compound	case	method	remark	result
amorphous In-Ga oxide (In:Ga = 2:1)	Ga atom (bonded to 6 O; 3.94 Å from the defect) at interstitial H (charge -1; as H on metal; nearest metals In at 1.9 Å, In at 1.9 Å, Ga at 2.6 Å, In at 3.2 Å and Ga at 3.3 Å)	r2SCAN meta-GGA	such values missed their lab check; a learned potential made the glass; usually not the lowest form at this charge; includes a lasting rearrangement of the glass	quadrupole coupling C_Q of ⁷¹Ga -12.8 MHz; field-gradient asymmetry η 0.78
amorphous InGaZnO_x (In/Ga/Zn molar ratio 3/2/1)	Ga atom (bonded to 4 O; 3.49 Å from the defect) at an O vacancy (charge 0; the missing O was bonded to 1 In, 2 Ga and 1 Zn; nearest metals Ga at 1.8 Å, In at 1.8 Å, Zn at 2.5 Å, Ga at 2.5 Å and Ga at 3.5 Å)	LAK on r2SCAN geometries	such values missed their lab check; a learned potential made the glass	quadrupole coupling C_Q of ⁷¹Ga 2.2 MHz
amorphous ternary oxide containing gallium and zinc in a mole ratio of 5 to 1	Ga atom (bonded to 4 O; 3.62 Å from the defect) at an O vacancy holding one H (charge +1; as H on metal; the missing O was bonded to 2 Ga and 1 Zn; nearest metals Ga at 1.6 Å, Zn at 2.3 Å, Ga at 2.8 Å, Ga at 2.8 Å and Ga at 3.2 Å)	r2SCAN meta-GGA	such values missed their lab check; a learned potential made the glass	quadrupole coupling C_Q of ⁷¹Ga 26.7 MHz; field-gradient asymmetry η 0.57
amorphous InGaZnO_x (In/Ga/Zn molar ratio 1/4/1)	Ga atom (bonded to 4 O; 3.53 Å from the defect) at interstitial H (charge +1; as a hydroxyl; nearest metals Ga at 2.4 Å, In at 2.7 Å, Ga at 3.0 Å, Zn at 3.1 Å and Ga at 3.4 Å)	HSE06 on r2SCAN geometries	such values missed their lab check; a learned potential made the glass	quadrupole coupling C_Q of ⁷¹Ga 32.6 MHz
am-InGaZnO4	Ga atom (bonded to 5 O; 3.55 Å from the defect) at an O vacancy with one H 2.3 Å away (charge +1; as H on metal; the missing O was bonded to 1 In, 1 Ga and 2 Zn; the metals nearest to the vacant site are Ga at 2.0 Å, Zn at 2.2 Å, Zn at 2.4 Å, In at 3.0 Å and Ga at 3.1 Å)	r2SCAN meta-GGA	such values missed their lab check; a learned potential made the glass	quadrupole coupling C_Q of ⁷¹Ga -25.6 MHz; field-gradient asymmetry η 0.25
amorphous In-Ga-Zn oxide (In:Ga:Zn = 5:1:6)	Ga atom (bonded to 4 O; 3.09 Å from the defect) at interstitial H (charge -1; as a hydroxyl; nearest metals Zn at 2.4 Å, Zn at 2.4 Å, In at 2.6 Å, In at 2.7 Å and Ga at 3.1 Å)	r2SCAN meta-GGA	such values missed their lab check; a learned potential made the glass; it may ionize in a larger cell; metals trap two of the electrons, and in HSE06 such forms are almost never as stable as charge +1	quadrupole coupling C_Q of ⁷¹Ga 20.8 MHz; field-gradient asymmetry η 0.50
amorphous ternary oxide containing indium and gallium in a mole ratio of 1 to 2	Ga atom (bonded to 5 O; 3.86 Å from the defect) at an O vacancy (charge 0; the missing O was bonded to 3 Ga; nearest metals Ga at 1.5 Å, In at 2.2 Å, Ga at 2.8 Å, Ga at 2.9 Å and Ga at 3.4 Å)	r2SCAN meta-GGA	such values missed their lab check; a learned potential made the glass	quadrupole coupling C_Q of ⁷¹Ga 12.9 MHz; field-gradient asymmetry η 0.13
amorphous In-Ga-Zn oxide (In:Ga:Zn = 1:2:1)	Ga atom (bonded to 4 O at 1.82 to 1.87 Å) (the higher in coupling of 2 such), defect-free, quenched sample 7	LAK on r2SCAN geometries	such values missed their lab check; a learned potential made the glass	quadrupole coupling C_Q of ⁷¹Ga 10.6 MHz